## Bi2Sb2S3Se3 (R3m), +1.5% uniaxial strain along [1-100], other dimensions held
PBE+D3(BJ) results
remark: doubtful
orientationally averaged effective hole mass (harmonic average): 0.457 m_e

## InGaAlAs3 (Imm2, no. 44)
PBEsol results
orientationally averaged effective hole mass (harmonic average): 0.087 m_e

## ScGa3O6 (Cm)
TPSS results
remark: doubtful
orientationally averaged effective hole mass (harmonic average): 1.042 m_e

## K2Zn3P2Cl2 (Ima2)
PBE results
remark: doubtful
orientationally averaged effective hole mass (harmonic average): 1.690 m_e

## In3Ga2AlN6 (Cm, no. 8)
PBE results
orientationally averaged effective hole mass (harmonic average): 0.226 m_e

## orthorhombic perovskite BaTiO3
LDA results
remark: doubtful
orientationally averaged effective hole mass (harmonic average): 1.166 m_e

## GaAlB2N4 (Pmm2)
LDA results
orientationally averaged effective hole mass (harmonic average): 0.730 m_e

## Ga2SeS (P-6m2, no. 187), biaxially strained by -1.2% in the (0001) plane
LDA results
orientationally averaged effective hole mass (harmonic average): 0.305 m_e
ΔE vs. the undeformed cell: 3.085 meV atom⁻¹
mean biaxial stress (tension positive): -1.701 GPa